Calculated properties

At the r2SCAN+rVV10 level, an unsupported 8-cation-layer (110) slab cleaved from ferroelectric o-ZrO2 (Pca21) (polar c axis, -3% in-plane biaxial strain, unpassivated) (remark: this method missed its lab check; it may have no barrier to the lower form; only metastable) shows a percent change in the distance between cation planes 7 and 8 with respect to the bulk (counting from the side with the higher vacuum level) of -13.5 %. According to r2SCAN+rVV10, an unsupported 8-cation-layer (011) slab cleaved from ferroelectric o-HfO2 (Pca21) (polar c axis, -3% in-plane biaxial strain, unpassivated) (remark: this method missed its lab check; it may have no barrier to the lower form; only metastable) has a deviation of the cation interplanar spacing d_7,8 from its bulk value (planes indexed from the surface with positive polarization charge) of -13.5 %. According to r2SCAN+rVV10, an unsupported 8-cation-layer (011) slab cleaved from ferroelectric o-Hf0.5Zr0.5O2 (Pca21) ([001] polar axis, Hf and Zr on alternating atomic planes, adsorption of 3 H2O per face plus transfer of 1 H⁺ from the positive to the negative face in each 37 Å² cell) (remark: not checked against measurements) has a deviation of the cation interplanar spacing d_7,8 from its bulk value (planes indexed from the surface with positive polarization charge) of -3.5 %.